InGaZnO4 (amorphous, quench rate = 3 K/ps), O atom (bonded to 3 In and 1 Ga; 3.09 Å from the defect) at an O vacancy (charge +2; the missing O was bonded to 1 In and 2 Ga; nearest metals Ga at 2.4 Å, Zn at 2.7 Å, Ga at 2.7 Å, In at 2.8 Å and Zn at 2.8 Å) by DFT-r2SCAN (remark: such values missed their lab check; a learned potential made the glass) → ¹⁷O NMR quadrupolar coupling parameter C_Q -3.61 MHz, quadrupolar asymmetry parameter ηQ 0.86